- near-interfacial H_i defect in an a-Al₂O₃/a-InGa₃Zn₂O₈ stack, 1.3 Å inside a-InGa₃Zn₂O₈ from interface 2, coordinated by 1 O (q = +1) or by 1 Ga and 1 In (q = -1): DFT (r2SCAN) (remark: one site in one model; one charge is only metastable; not converged with the cell's size; its depth differs with its charge; the same calculation in HSE06 missed its lab check) E_t − E_v (+1/-1), a-InGa₃Zn₂O₈ 2.80 eV
- an O vacancy with added N near the interface of amorphous HfO2 on amorphous InGa3Zn2O8, 2.5 Å into the amorphous InGa3Zn2O8 from interface 1: HISS (remark: one site in one model; a metastable level in HSE06; the glass itself may hold the carrier; includes a wider rearrangement of the stack; the same calculation in HSE06 missed its lab check) E_t − E_v (+3/+2), a-InGa₃Zn₂O₈ 2.91 eV